First-principles data

crystal  symmetry  system  theory  remark  result
glassy InGaZnO$_{4}$  -  O atom (bonded to 1 In and 3 Zn; 2.70 Å from the defect) at interstitial H (charge -1; as H on metal; nearest metals Ga at 1.7 Å, Zn at 1.8 Å, Ga at 2.9 Å, Zn at 2.9 Å and Ga at 3.2 Å)  r2SCAN  not checked against measurements; a learned potential made the glass; usually not the lowest form at this charge; without the cell's charged background, about 0.2 eV higher per unit of positive charge; with the core hole its sign may differ  initial-state O 1s binding-energy shift (relative to its element's mean in the defect-free film) -0.30 eV; initial-state O 1s binding-energy shift (relative to the same atom without the defect) -0.23 eV
fcc Rh bicrystal boundary of Σ3 asymmetric tilt type, (331)∥(5 5 11), tilt axis [1$\bar{1}$0]  -  -  r2SCAN + Landauer transport  this method missed its lab check  specific resistance 0.192 fΩ m²; mean electron reflection probability (incident from the (331) grain) 30.1 %; mean electron reflection probability (incident from the (5 5 11) grain) 31.4 %; Landauer conductance per area 1.598 ×10¹⁵ S/m²
beta-gallium oxide  C2/m  missing oxygen atom, charge +1, spin 1/2, on the O site with 3 Ga at a mean 1.91 Å, about Cs symmetry, nucleus: O with 3 Ga at 1.84 to 1.96 Å, 3.55 Å from the atom with the most spin, mean of 2 alike  HSE06  this charge is never the stable one  net p spin on the atom (in its PAW sphere) 0.008 electrons
W native oxide, modeled as a-WO$_{3}$ with 4.1 OH/nm²  -  reaction [C2H3O2]* + Ru(tmm)(CO)3 → [C2H3O2]Ru(tmm)(CO)2* + CO (Ru(tmm)(CO)3 = tricarbonyl(trimethylenemethane)ruthenium) at a full inhibitor layer of acetic acid (bound by AcOH + OH* → C2H3O2* + H2O; 3.4 per nm²), lateral cell area: 1.46 nm²  r2SCAN+rVV10  an unconfirmed saddle; one patch of a glass that a learned potential made  reacting Ru-O distance at the transition state 2.68 Å; reacting Ru-C distance at the transition state 2.89 Å
free pair of neutral copper and tantalum atoms  -  energetically lowest electronic state obtained  scalar-relativistic r2SCAN  -  highest occupied orbital energy (0.8 Å apart) -4.82 eV; highest occupied orbital energy (0.9 Å apart) -4.67 eV; highest occupied orbital energy (1 Å apart) -4.53 eV; highest occupied orbital energy (1.1 Å apart) -4.38 eV; highest occupied orbital energy (1.2 Å apart) -4.19 eV; highest occupied orbital energy (1.3 Å apart) -3.98 eV
reaction Ru(CH3)Cp(CO)2* → Ru(CH3)Cp(CO)* + CO* on Ru(0001)  -  -  harmonic transition-state theory on RPBE//rev-vdW-DF2  the saddle has no imaginary mode on a rigid slab; it probably has a faster way to split  log10 of the forward rate constant in s⁻¹ (200 °C) 13.0; log10 of the forward rate constant in s⁻¹ (300 °C) 13.1; log10 of the forward rate constant in s⁻¹ (400 °C) 13.1; log10 of the backward rate constant in s⁻¹ (300 °C, per site at unit coverages) 4.9; log10 of the reaction probability per collision from the gas (300 °C) -2.5
transition state of the gas-phase abstraction Ir(EtCp)(chd) + CH3 → Ir(cyclo[CH2CHCHCHCHCH])(EtCp) + CH4  -  doublet path; chd: 1,3-cyclohexadiene  ωB97X-D3(BJ)  -  magnitude of the imaginary frequency 1630 cm-1; total Hirshfeld charge on the first reactant's atoms 0.04 e; net spin population on the first reactant's atoms 0.47
GaAs (gallium arsenide)  -  nitrogen-silicon pair (N$_{As}$–Si$_{As}$), charge state -1  r2SCAN  -  Bader charge of Ga (one atom 1.1 Å from the defect's centre) 0.68 e; Bader charge of Ga (mean over 2 atoms 2.8 Å from the defect's centre) 0.87 e; Bader charge of Ga (mean over 2 atoms 3.1 Å from the defect's centre) 0.48 e; Bader charge of As (mean over 4 atoms 3.4 Å from the defect's centre) -0.68 e; Bader charge of Ga (one atom 3.8 Å from the defect's centre) 0.88 e; Bader charge of Ga (one atom 4.2 Å from the defect's centre, the lower in value of 2 sorts there) 0.50 e